When the (001) surface plane of Cs2F4V (space group #139) (film thickness 7.3 Å) is calculated with vdW-DF2 (remark: not the ground state; doubtful: the k-mesh, or the interpolation on it, may be too coarse), the magnetic moment is 0.42 μ_B/atom.

When a S atom occupying an I lattice site (site 1 of 2) in Br2I2Nb (space group #71) (1 of 16 replaced) is calculated with HSE06+D3, the calculated largest E_g near the Fermi energy is 1.400 eV, the calculated electronic gap between occupied and empty levels is 1.400 eV, the total spin magnetic moment of the cell is 1 μB and the maximum local spin moment is 0.385 μB.

We ran GGA-PBEsol on the (010) surface plane of Co2La3Ni4 (space group #12) (film thickness 5.9 Å) (remark: doubtful: the cell isn't fully relaxed) and found that its N(E) within ~0.2 eV of E_F is 1.024 states/eV per atom, its spin polarization around the Fermi energy is -26.87 % and its maximum local spin moment is 1.215 μB.

We ran DFT-LDA on a neutral O monovacancy (site 3 of 3) in O5Sc6 (space group #12) (33 atoms/cell) and found that its N(E) within ~0.4 eV of E_F is 0.492 states/eV per atom.